Calculated properties

formula & space group & case & functional & remark & result \\
\hline
clean, distorted cubic TaN(100) surface & - & surface N atom (bonded to 4 Ta, and to Si of the adsorbate; 0.4 Å above the adsorbate-free surface's top heavy atom) beside intact adsorbed SiH2I2, adsorption density 0.65 nm⁻² & r²SCAN+rVV10 & the thin slab distorts; the surface is metastable, as it has a lower form; at best metastable, as a reacted form is lower & shortest N–Ta bond 2.27 Å; largest bonded N–Ta distance 2.30 Å; surface–adsorbate N–Si bond length 1.74 Å \\
a shorted capacitor of polar (Pca21) ZrO2 (001) between N-ended MoN(0001) electrodes & - & 8 cation planes thick, NiAs-type MoN strained to fit the film, abrupt single-domain model, polarization counted from cubic fluorite & PBEsol with a finer k-mesh on r²SCAN+rVV10 geometries & the same calculation in HSE06 missed its lab check; the electrode is strained by up to 7.6%; an electrode reconstructed & hole Schottky barrier height with polarization pointing toward the interface 0.90 eV \\
orthorhombic yttrium trifluoride & - & interstitial P atom (P_{i}) & r²SCAN with HSE06 band edges & a lower state may be missing; an unsure finite-size correction; the host's gap may be too narrow & (5+/3+) transition level above the valence band 3.51 eV; (5+/3+) transition level below the conduction band 6.74 eV; (3+/+) transition level above the valence band 4.77 eV; (3+/+) transition level below the conduction band 5.48 eV \\
bare Ta(110) & - & surface Ta atom (bonded to 10 Ta, and to 2 C of the adsorbate; level with the adsorbate-free surface's top heavy atom) beside reacted C2H4 (split into C2H2 (on Ta) and 2 × H (on Ta)), coverage 0.81 per nm² & PBEsol ΔSCF on r²SCAN+rVV10 geometries & other products may be lower & Ta 4f7/2 core-level binding energy relative to EF (calibrated against one experimental peak) 22.04 eV; Ta 4f7/2 binding energy shift relative to the substrate peak 0.47 eV \\
wurtzite aluminium nitride & P6_3mc, #186 & complex formed by Al-site Hf and a N vacancy defect (HfAl–VN), charge -1, spin 1/2, about C1 symmetry, nucleus: Hf with 4 N at 2.09 to 2.93 Å, part of the defect and with the most spin & HSE06 hybrid DFT & hardly checked against measurements for such a metal; the orbital term is left out, and may be large; the isotropic part lacks core polarization & smallest-magnitude principal value of the ¹⁷⁷Hf hyperfine tensor 7.20 MHz; ¹⁷⁷Hf A-tensor eigenvalue of intermediate magnitude 23.3 MHz; ¹⁷⁷Hf principal hyperfine coupling constant (largest in magnitude) 101 MHz \\
HfZrO4 (hafnium zirconate) & Pc, #7 & complex formed by O-site C and Hf-site Ti (CO–TiHf), polar orthorhombic phase, Hf and Zr in alternate (001) planes, charge +2, at a 3-fold site of O, C1 symmetry, local vibrational mode: the only one & RPBE at r²SCAN's lattice & its lab check passed, but had no case like this & harmonic vibrational frequency 939 1/cm \\
bare Cu2O(111) & - & O atom (in C11H19O2; bonded to C, and to Cu of the surface; one of 2 alike) of reacted 2,2,6,6-tetramethyl-3,5-heptanedione (enol) (split into C11H19O2 (on Cu) and H (on O)), coverage 0.81 per nm² & r²SCAN ΔSCF on r²SCAN+rVV10 geometries & not checked against measurements; another termination may be more stable; the surface is metastable, as it has a lower form; includes a rearrangement of the slab; other products may be lower & initial-state part of the O 1s shift (relative to O bonded to C in gaseous Hthd) 1.64 eV \\
TiN(111) slab capped by a complete layer of NH in place of the next N plane & - & Ti atom (in F3Ti; bonded to 3 F, and to N of the surface) of the adsorbed product of the step N-H* + TiF4 → N-TiF3* + HF, adsorption density 1.08 nm⁻² & r²SCAN ΔSCF on r²SCAN+rVV10 geometries & its lab check passed, but had no case like this; an idealized termination; its calibration, in a metal, may not carry over; the product may have lower forms; less sure for a transition metal in a compound & Ti 2p3/2 core-level binding energy relative to EF (calibrated against one experimental peak) 456.37 eV \\
Si(100)-(2×1):H with one H bonded to each Si of every dimer & - & band of the rock of CH3 bonded to C (mixed with the Hf-N stretch of N bonded to two C and Hf; rock of CH2 bonded to C and N; the lower in wavenumber of 2 such; one mode per cell) at the reacting site after the step Si-H* + Hf(NEt2)4 → Si-Hf(NEt2)3* + HNEt2, computational cell 1.2 nm² in area & DFT (PBEsol) & the product may have lower forms & harmonic frequency 580 1/cm \\
interstitial O near the interface of ZrO2/SiO2 on Si(001) & - & 1.5 Å into the amorphous SiO2 from interface 3, the second interface of SiO2 with ZrO2, bonded to 1 O + 1 Si at charge 0, bonded to 2 Si at charge -2 & HSE06 hybrid DFT & one site in one model & net spin polarization N↑ − N↓ in charge state 0 0.00 μB; O–O bond length, the shortest bond of the O atom, in charge state 0 1.446 Å; IAO charge on the oxygen atom (q = 0) -0.46 e \\
α-cristobalite SiO2(101) with a single-silanol density of 4.9 nm⁻² & - & gain peak (mostly the O-H stretch of hydrogen-bonded OH bonded to Si; the lower in wavenumber of 2 such) in the infrared difference spectrum (after less before, reacting groups only, field normal to the surface, 20 cm-1 line width) of the step Hf-O-H* + GaMe3 → Hf-O-GaMe2* + CH4 (earlier: HfCl4 binds at O-H and loses Cl as HCl, then H2O replaces the grafted group's Cl with OH, releasing HCl (three times)), computational cell 1.6 nm² in area & r²SCAN+rVV10 & such values missed their lab check in r2SCAN+rVV10; the product may have lower forms & harmonic frequency 3046 1/cm \\
P21/c ZrO2 with 6.25% of the cations replaced by Ca, charge-balanced by O vacancies at 3.12% site concentration & - & εxx = εyy = 0% referred to the polar phase's (001) plane, this phase's own lowest-energy orientation, one SQS realization, Zr30Ca2O62 & r²SCAN+rVV10 & not checked against measurements & one third of the trace of the static dielectric tensor at fixed strain 19.0; static permittivity normal to the film at fixed strain, with its long axis along the film's normal and its twofold axis in the film's plane 16.4; mean optical dielectric constant 4.75; smallest principal value of εr^S (static) 16.2; intermediate principal static dielectric constant (strain-clamped) 20.1; maximum principal static dielectric constant, strain-clamped 20.6 \\